Ga2AlAs3 [P3m1], (11-20) surface, 6.1 Å film by PBE+D4 (remark: doubtful: it includes the strain energy of another functional's geometry) → surface energy γ 0.9 J m-2
Sn4S3O, sheet by HSE06 (remark: doubtful: it includes the strain energy of another functional's geometry) → mixing enthalpy ΔH_mix with respect to SnO and SnS in the same 2D structure 47.17 meV/atom
SnSi₃Ge₄ [P4̄3m, No. 215], neutral silicon antisite on the germanium site (SiGe), 32-atom cell, chemical potentials of the pure elements by PET-MAD-S 1.6 (machine-learned potential) → formation energy 0.0 eV
Al₂Ga₂PSb₃ [Amm2, No. 38], neutral native phosphorus interstitial (Pᵢ), 32-atom cell, chemical potentials of the pure elements by LDA (remark: doubtful: it includes the strain energy of another functional's geometry) → formation energy 1.5 eV